First-principles data

Calculations on CdZnS2 (space group P3m1) with B3PW91 yield a calculated smallest direct gap of 2.682 eV.
Calculations on MnIrSi (space group Pnma, #62) with GGA-PBE yield a magnetic moment of 1.17 μB/atom.
Calculations on trigonal Se (space group P3_221, #154) (-1.2% isotropic strain within the (10-10) plane) with vdW-DF-cx yield an energy relative to the unstrained cell of 1.549 meV/atom and a mean in-plane stress, positive in tension of -0.819 GPa.
Calculations on Cs2Ag2TiTe4 (space group P4_2/mcm, #132) with PET-MAD-S 1.6 (machine-learned potential) yield a bulk modulus of 20 GPa.
With GGA-PBE, we obtain for CdZnSSe (space group Cm) (-1.5% biaxial strain in the (010) plane) a longest distance from Cd to its first shell of neighbours of 2.663 Å and a strain normal to the (010) plane of 1.497 %.
With GGA-PBEsol, we obtain for D03-ordered Fe3Al a magnetic moment of 1.45 μB/atom. As measured, it has a saturation moment per atom of 1.3 μB.
With GGA-PBE, we obtain for Ni6InSn (space group P4/mmm) a density of 9.340 g/cm³, a mean distance to the nearest neighbour of 2.632 Å, a lattice constant a of 3.735 Å, a lattice constant c of 7.465 Å and a mean distance from the Ni site to its 12 nearest neighbours of 2.640 Å.
Calculations on Ge3Si11 (space group Imm2, #44) (-1.5% strain applied along the [100] axis) with GGA-PBEsol (remark: doubtful: the gap is so narrow that the bands may be inverted) yield a hole mass (harmonic mean over directions) of 0.193 m_e.
With MACE-MPA-0 (machine-learned potential), we obtain for LaPd2Sb2 (space group P4/nmm) (+0.5% biaxial strain in the (100) plane) a volume of 23.4 Å³/atom.
With MACE-MPA-0 (machine-learned potential), we obtain for ordered Sn0.125Si0.375Ge0.5 (space group Amm2, #38) a volume of 23.3 Å³/atom.
Calculations on In2AsSb (space group Cc) with GGA-PBE yield a density of 5.360 g/cm³, a mean distance to the nearest neighbour of 2.733 Å, a lattice constant a of 9.059 Å, a lattice constant b of 15.67 Å, a lattice constant c of 8.709 Å and a β of the conventional cell of 121.3 °.
Calculations on Cd3ZnSe2Te2 (space group Cm, #8) with HSE06@PBE yield a calculated band gap of 1.18 eV.